Calculated properties

According to RPBE, the (111) face of BIr3Sc (Pm-3m) has a N adsorption energy (RPBE) of -0.80 eV.
According to RPBE, the (001) surface of CaLaCo2Al4 (P21/m) (remark: relaxed again to a volume 8% larger than its try's) has a N adsorption energy (RPBE) of -0.93 eV.
According to RPBE, the (121) face of GaOSr3 (Imma) has a N adsorption energy (RPBE) of -0.39 eV.
At the RPBE level, the (10-10) face of HRa3 (P6_322) shows a N adsorption energy (RPBE) of -0.64 eV.
According to RPBE, the (010) face of Ru2SnTm2 (Fdd2) has a N adsorption energy (RPBE) of -0.47 eV.
At the RPBE level, the (001) surface of Co3B (I4/mcm) (slab: large) shows a N adsorption energy (RPBE) of -0.71 eV, an O adsorption energy (RPBE) of -0.46 eV and a difference in energy of adsorption (N minus O) at the GGA-RPBE level of -0.25 eV.
At the RPBE level, the (10-12) face of S8V7 (P3_121) shows a N adsorption energy (RPBE) of -1.11 eV.
According to RPBE, the (10-10) surface of theta-TaN (P-6m2) has a N adsorption energy (RPBE) of -1.26 eV.